Computed values

## beta-trisilicon tetranitride, Er(Si) defect, charge -1, no free-carrier scattering, 1e20 defects/cm³, averaged over directions
HSE06 (partly with r2SCAN force constants) + T-matrix and Boltzmann transport results
remark: the same calculation in r2SCAN missed its lab check on dopants that give free carriers; the defect's scattering is probably a little low; this method makes the pure crystal's conductivity far too high
lattice thermal conductivity κ_L at 200 K: 58.7 W/(m·K)
lattice thermal conductivity κ_L at 400 K: 43.0 W/(m·K)
lattice thermal conductivity κ_L at 600 K: 34.2 W/(m·K)

## gas-phase electron–RuOBr₄ collision process yielding the RuBr₄⁺ fragment ion, a neutral O atom and 2 free electrons
r2SCAN-D4//ωB97X-D3(BJ) results
remark: not checked against measurements
thermodynamic energy threshold E_thr at 0 K: 12.29 eV

## gas-phase ligand exchange ScCp2Cl + BH3 → ScHCp2 + BH2Cl
collision-limit rate theory on ωB97M-V//ωB97X-D3(BJ) results
remark: not checked against measurements; no saddle was found, and the real rate may be far lower
log10 per-collision reaction probability (upper bound, 100 °C, high-pressure limit): -15.6
log10 per-collision reaction probability (upper bound, 200 °C, high-pressure limit): -12.2
log10 per-collision reaction probability (upper bound, 300 °C, high-pressure limit): -10.0
log10 per-collision reaction probability (upper bound, 400 °C, high-pressure limit): -8.4

## oxygen vacancy (V_O) close to the interface between amorphous Hf₀.₅Zr₀.₅O₂ and amorphous SiO₂, 0.3 Å into the amorphous Hf0.5Zr0.5O2 from interface 1, at a site bonded to 1 Si + 1 Zr, Fermi level at the VBM of amorphous Hf0.5Zr0.5O2, against O2 molecules
HSE06 results
remark: one site in one model; not checked against measurements
ΔH_f (q = +1): 2.96 eV
ΔH_f (q = 0): 5.39 eV

## pair of neutral B and Cs atoms in vacuum, lowest electronic state found, relative to the separate atoms
scalar-relativistic Hartree-Fock results
remark: not checked against measurements
interaction energy ΔE_int at 0.6 Å: 370.9 eV
interaction energy ΔE_int at 0.7 Å: 231.4 eV
interaction energy ΔE_int at 0.8 Å: 152.0 eV
interaction energy ΔE_int at 0.9 Å: 103.5 eV
interaction energy ΔE_int at 1 Å: 71.25 eV
interaction energy ΔE_int at 1.1 Å: 48.66 eV

## gas-phase reaction CH3F → CH2F + H
a collision-limit estimate on r2SCAN-D4//PBE0-D3(BJ) results
remark: not checked against measurements
common logarithm of an upper bound on the high-pressure-limit rate constant in s⁻¹ at 200 °C: -27.1
common logarithm of an upper bound on the high-pressure-limit rate constant in s⁻¹ at 300 °C: -19.3
common logarithm of an upper bound on the high-pressure-limit rate constant in s⁻¹ at 400 °C: -13.8

## φ-In₂Ag in No. 140, (111) top surface, current along [10-1], single crystal with fully diffuse surfaces
r2SCAN + a Boltzmann size-effect model results
remark: not checked against measurements; its bulk resistivity comes from a calculation that missed its lab check
square-wire resistivity at 295 K and 5 nm linewidth: 34.3 μΩ cm
square-wire resistivity at 295 K and 10 nm linewidth: 23.3 μΩ cm
square-wire resistivity at 295 K and 20 nm linewidth: 17.9 μΩ cm

## Si(111) with one H on each top Si atom, etch step (*Si)2SiCl2 + Cl2(g) → (*Si)SiCl3 + *SiCl (Cl2 breaking the Si-Si back bond; once the site has reacted with 1 HCl), 1.15 nm² cell
ωB97M-V//r2SCAN+rVV10 results
remark: not checked against measurements; a ligand bridges two atoms, which the equation doesn't show; other bonds change too
reaction energy from the separated reactants to the product: -0.90 eV

## wurtzite CoO(0001) with 5.7 bridging OH per nm² (a model of cobalt's native oxide) versus methylated amorphous SiO2 (a model of SiOCH), with 2.8 Si-CH3 and 1.4 OH per nm², initial uptake of bis(ethylcyclopentadienyl)ruthenium with no inhibitor, precursor at 10 Pa
transition-state theory on HSE06-D3(BJ)//r2SCAN+rVV10 (no better than guessing on published processes) results
remark: r2SCAN+rVV10 missed its lab check on sticking probabilities; first steps on ideal surfaces, not a film's selectivity; one patch of a glass that a learned potential made; the slab may have a lower form; this approach missed its lab check on selectivity; uptake on SiOCH may be too high; uptake on oxidised Co may be too high
decades of uptake selectivity, oxidised Co over SiOCH, at 250 °C: 12.1
decades of uptake selectivity, oxidised Co over SiOCH, at 350 °C: 9.5

## 4H-SiC (P63mc) with Ga on 2.78% of the C sites (1.3×10²¹ cm⁻³), periodic array of neutral dopants, site beside 4 Si (hexagonal), at the undoped r2SCAN lattice, site symmetry 3m, no spin-orbit coupling
HSE06 on r2SCAN geometries results
remark: not checked against measurements; another form is close in energy, and other methods may prefer it
M_tot per dopant: 1 μ_B
atom-resolved magnetic moment M(Ga): 0.24 μ_B
magnetic moment on the nearest neighbors of Ga: 0.19 μ_B

## CO₂* → CO* + O* over Mo(110) with a CO precoverage of 10.7 per nm², 1.12 nm² cell
optB88-vdW//rev-vdW-DF2 results
remark: the same calculation in rev-vdW-DF2 missed its lab check on clean surfaces' barriers; the saddle is mainly another motion than the bond's breaking; it binds differently on the clean surface
ΔΔE_TS (covered − clean, each vs. gas phase): 1.68 eV

## wurtzite AlN with Ca on 16.7% of the cation sites and Hf on 16.7% of the cation sites, (0001) film at +3% biaxial strain, one quasi-random Al32Ca8Hf8N48 cell
LDA results
remark: the same calculation in r2SCAN+rVV10 missed its lab check
optical dielectric constant normal to the c-axis: 5.43
high-frequency dielectric constant parallel to the c axis: 5.71